Calculated properties

r²SCAN+rVV10 gives Pmmn CuTe(001) on F-43m CdSe(110) a shortest distance across of 3.51 Å and an interface dipole of -0.25 eV.